According to r2SCAN, Ga<sub>2</sub>O in I-42d (spin polarisation off) has a density of 5.83 g/cm³, a cohesive energy of 3.64 eV/atom and a states at Fermi level of 0.046 per eV per atom. Measurements on Ga2O (phase not stated) find a density of 4.77 g/cm³.
At the r2SCAN level, AgTiVO<sub>5</sub> in C2/m shows a density of 4.87 g/cm³, an energy above competing phases of 38 meV/atom and a cohesive energy of 5.67 eV/atom.
According to r2SCAN, In<sub>4</sub>AlN<sub>5</sub> in Cc has a density of 6.42 g/cm³, an energy above competing phases of 23 meV/atom and a cohesive energy of 4.10 eV/atom.
According to r2SCAN+rVV10, Nb<sub>3</sub>MnP<sub>4</sub> in Pmm2 has a density of 6.29 g/cm³, an energy above competing phases of 75 meV/atom, a cohesive energy of 5.66 eV/atom and a states at Fermi level of 0.19 per eV per atom.
At the r2SCAN level, PrZn3WN5 in P1 shows a density of 7.07 g/cm³ and an energy above competing phases of 52 meV/atom.
According to r2SCAN+rVV10, Li<sub>2</sub>TlBi in R-3m has a density of 7.84 g/cm³, an energy above competing phases of 43 meV/atom, a cohesive energy of 2.42 eV/atom and a states at Fermi level of 0.03 per eV per atom.
At the r2SCAN level, CuIn2GeO6 in Pbcm shows a density of 6.65 g/cm³, an energy above competing phases of 24 meV/atom and a cohesive energy of 4.57 eV/atom.
According to r2SCAN+rVV10, Ni<sub>2</sub>SbP in P-3m1 has a density of 7.24 g/cm³, an energy above competing phases of 96 meV/atom, a cohesive energy of 4.35 eV/atom and a states at Fermi level of 0.41 per eV per atom.
According to r2SCAN+rVV10, BiGeTe<sub>3</sub> in R-3 has a density of 6.51 g/cm³, an energy above competing phases of -30 meV/atom and a cohesive energy of 3.02 eV/atom.
According to r2SCAN+U+rVV10, La<sub>2</sub>Cu<sub>3</sub>O<sub>6</sub> in Cmm2 has a density of 5.92 g/cm³ and an energy above competing phases of 303 meV/atom.
At the r2SCAN+rVV10 level, Sn3NbTe5 in P312 shows a density of 6.26 g/cm³, an energy above competing phases of 45 meV/atom, a cohesive energy of 3.62 eV/atom and a states at Fermi level of 0.28 per eV per atom.
According to r2SCAN+rVV10, Sn4SiO10 in P21 has a density of 6.22 g/cm³ and a cohesive energy of 5.27 eV/atom.
According to r2SCAN+rVV10, Na<sub>2</sub>AlIO<sub>6</sub> in Fm-3m has a density of 4.72 g/cm³ and a cohesive energy of 4.08 eV/atom.
According to r2SCAN, ZrAu<sub>2</sub>Al<sub>2</sub> in F-43m (spin polarisation off) has a density of 10.25 g/cm³, a cohesive energy of 4.49 eV/atom and a states at Fermi level of 0.311 per eV per atom.
At the r2SCAN+rVV10 level, BiFeInTe<sub>4</sub> in P-1 shows a density of 6.43 g/cm³, an energy above competing phases of 35 meV/atom, a cohesive energy of 3.12 eV/atom and a states at Fermi level of 0.12 per eV per atom.
According to PBEsol, Li<sub>4</sub>Ga<sub>3</sub>AlGe<sub>4</sub> in P-4m2 has a density of 4.38 g/cm³, an energy above competing phases of 4 meV/atom and a states at Fermi level of 0.02 per eV per atom.
At the r2SCAN+rVV10 level, PbAu<sub>2</sub>O<sub>5</sub> in Imma shows a density of 8.90 g/cm³, an energy above competing phases of 183 meV/atom and a cohesive energy of 3.50 eV/atom.
At the r2SCAN level, LaGaWO6 in Pna21 shows a density of 7.35 g/cm³, an energy above competing phases of 29 meV/atom and a cohesive energy of 6.27 eV/atom.
According to r2SCAN, Ti3Ag2Ge3 in C2/m has a density of 7.27 g/cm³, an energy above competing phases of 64 meV/atom, a cohesive energy of 4.36 eV/atom and a states at Fermi level of 0.47 per eV per atom.
At the r2SCAN level, Mn<sub>4</sub>Te<sub>5</sub> in I4/m shows a density of 6.04 g/cm³, a cohesive energy of 3.16 eV/atom and a states at Fermi level of 0.303 per eV per atom.
According to HSE06, K<sub>6</sub>PbMgSc<sub>4</sub>S<sub>12</sub> in P-1 has a density of 3.04 g/cm³.
According to r2SCAN+rVV10, IrSe<sub>2</sub> in P-3m1 has a density of 9.78 g/cm³, a cohesive energy of 4.66 eV/atom and a states at Fermi level of 0.593 per eV per atom.
At the r2SCAN level, BaLaNbO<sub>5</sub> in Pna2<sub>1</sub> shows a density of 6.38 g/cm³, an energy above competing phases of 43 meV/atom and a cohesive energy of 6.65 eV/atom.
According to BEEF-vdW, V<sub>3</sub>Mn<sub>4</sub>Ga in Im-3m has a density of 7.50 g/cm³ and a states at Fermi level of 0.61 per eV per atom.
According to r2SCAN, BaMo2O6 in P4/m has a density of 5.93 g/cm³, an energy above competing phases of 68 meV/atom, a cohesive energy of 5.85 eV/atom and a states at Fermi level of 0.18 per eV per atom.
At the PBEsol level, NiPd<sub>2</sub>Cd in P4/mmm shows a density of 10.97 g/cm³, an energy above competing phases of 132 meV/atom and a states at Fermi level of 0.91 per eV per atom.
At the r2SCAN+rVV10 level, Zr<sub>2</sub>O<sub>4</sub>(CO<sub>2</sub>) in R-3m shows a density of 3.99 g/cm³, an energy above competing phases of 190 meV/atom and a cohesive energy of 6.89 eV/atom.
According to r2SCAN, In21Ti19N40 in P3 (no spin) has a density of 6.20 g/cm³, a cohesive energy of 5.02 eV/atom and a states at Fermi level of 0.17 per eV per atom.
At the r2SCAN level, Ca<sub>3</sub>In<sub>3</sub>O<sub>4</sub> in P-3m1 (spin polarisation off) shows a density of 5.24 g/cm³, a cohesive energy of 4.61 eV/atom and a states at Fermi level of 0.109 per eV per atom.
According to r2SCAN, Ca9Nb7O24 in P-1 has a density of 4.66 g/cm³, an energy above competing phases of 46 meV/atom, a cohesive energy of 6.42 eV/atom and a states at Fermi level of 0.12 per eV per atom.
According to r2SCAN+rVV10, ZrSe<sub>4</sub> in P4/mcc has a density of 5.51 g/cm³, an energy above competing phases of 81 meV/atom, a cohesive energy of 4.27 eV/atom and a states at Fermi level of 0.12 per eV per atom.
According to r2SCAN, Zr<sub>2</sub>CuSi in P2<sub>1</sub>/m has a density of 6.38 g/cm³, an energy above competing phases of 83 meV/atom, a cohesive energy of 5.56 eV/atom and a states at Fermi level of 0.73 per eV per atom.